{"compound": "MnTi23O48", "space_group": "Cm", "system": "element: O", "method": "r2SCAN+U", "formation energy of a surface O vacancy [eV]": 1.59}
{"compound": "Mg₉PdSi₁₀P₂₀", "space_group": "P1", "method": "r2SCAN", "shear modulus G [GPa]": 37, "Young's modulus of elasticity [GPa]": 96}
{"compound": "LiSn₄Se₈", "space_group": "C2/m", "system": "(112̄)-oriented surface", "method": "r2SCAN", "work function [eV]": 4.89}
{"compound": "K₂Na₂GaVN₄", "space_group": "P2/c", "method": "r2SCAN", "calculated band-gap energy [eV]": 1.95}
{"compound": "Ag₂(AsF₆)F", "space_group": "Fd3̄m", "method": "r2SCAN+rVV10", "incompressibility [GPa]": 48}
{"compound": "GaAlSe₃", "space_group": "P31c", "method": "r2SCAN+rVV10", "crystal density [g cm⁻³]": 4.69, "E_hull (compound itself excluded from the hull) [meV atom⁻¹]": 21, "cohesion energy [eV atom⁻¹]": 3.80}
{"compound": "Li₂CaLuMgAlN₄", "space_group": "P2₁/c", "method": "PBE0", "calculated band-gap energy [eV]": 3.58}
{"compound": "MoSn₁₅Ge₁₆Si₃₂", "space_group": "P4̄", "method": "r2SCAN", "V/N [Å3/atom]": 24.0}
{"compound": "Mg₂RuIrSi₂", "space_group": "P4̄m2", "method": "r2SCAN", "crystal density [g cm⁻³]": 6.66, "E_hull (compound itself excluded from the hull) [meV atom⁻¹]": 38, "cohesion energy [eV atom⁻¹]": 4.97, "density of states at the Fermi level [per eV per atom]": 0.22}
{"compound": "SnV2Br6", "space_group": "C2/m", "method": "r2SCAN+rVV10", "V/N [Å3/atom]": 29.1}
{"compound": "Sc₅Te₄Se₄", "space_group": "P1̄", "method": "r2SCAN+rVV10", "incompressibility [GPa]": 42}
{"compound": "Ag₂CdSiS₄", "space_group": "P2₁/c", "method": "the study of doping limits (r2SCAN, against HSE06's band edges)", "Fermi-level limit for hole doping, measured upward from the top of the valence band [eV]": 0.40, "CBM energy minus n-type Fermi-level pinning energy [eV]": 1.10, "min(n-type doping limit below CBM, p-type doping limit above VBM) [eV]": 0.40}
{"compound": "YS₂ (yttrium disulfide)", "space_group": "P2₁/c", "method": "r2SCAN", "E_form [eV atom⁻¹]": -1.99}
{"compound": "Rb2HgSe2", "space_group": "I4/mmm", "method": "a learned potential, on slabs that it relaxed and DFT didn't", "area-weighted surface energy of the Wulff shape (MLIP-relaxed slabs, no DFT relaxation) [J/m2]": 0.17, "fractional contribution of the dominant facet family to the Wulff surface area, using MLFF-relaxed rather than DFT-relaxed slabs [%]": 62, "flatness of the equilibrium crystal shape from slabs relaxed with a machine-learning potential rather than DFT": 1.22, "equilibrium morphology elongation (slabs optimised with an ML potential, not with DFT)": 1, "equilibrium morphology sphericity (slabs optimised by ML potential, not by DFT)": 0.80}
{"compound": "LiMn2Si", "space_group": "F-43m", "method": "r2SCAN", "largest local moment [μB]": 3.69, "μ_0M_s [T]": 0.23, "modulus of the electron spin polarization P(EF) [%]": 100}
{"compound": "AgSb₄Te₄F₃₀", "space_group": "I4̄", "method": "r2SCAN+rVV10", "remark": "the magnetic order is undecided", "magnetization M [μB per atom]": 0.03}
{"compound": "BaAgTeF", "space_group": "P4/mmm", "method": "r2SCAN+rVV10", "shear modulus G [GPa]": 18, "Young's modulus of elasticity [GPa]": 49}
{"compound": "Hg₂InGaAl₂S₈", "space_group": "P4̄", "method": "HSE06+D3", "calculated Eg (direct) [eV]": 3.02, "calculated band gap in the presence of spin-orbit coupling [eV]": 3.00, "crystal density [g cm⁻³]": 4.77, "E_hull (compound itself excluded from the hull) [meV atom⁻¹]": 39}
{"compound": "pyrochlore gadolinium zirconate", "method": "r2SCAN", "largest local moment [μB]": 6.86, "μ_0M_s [T]": 0.00, "ferromagnetic stabilization energy relative to the lowest competing magnetic order [meV per magnetic atom]": -2}
{"compound": "TiSn7O16", "space_group": "C2", "system": "interstitial H", "method": "a hydrogen-like model (on r2SCAN+rVV10's band mass)", "remark": "a hydrogen-like estimate", "HSE06 donor level of Hi below the conduction band minimum [eV]": 0.02, "HSE06-calculated depth ΔE of the deepest defect level from the closer of Ec and Ev [eV]": 0.02}
{"compound": "MgNb₂O₄", "space_group": "Pm", "method": "r2SCAN", "magnetization M [μB per atom]": 0.00}
{"compound": "Ti₃Pd₂AuBN₂", "space_group": "P3̄m1", "method": "r2SCAN", "magnetization M [μB per atom]": 0.00}
{"compound": "Mn₂Ga₅", "space_group": "P4/mbm", "system": "(210)-oriented surface", "method": "r2SCAN", "E_surf [J/m2]": 0.98}
{"compound": "CuAlMo2O8", "space_group": "P-1", "method": "r2SCAN", "E_form [eV atom⁻¹]": -2.12}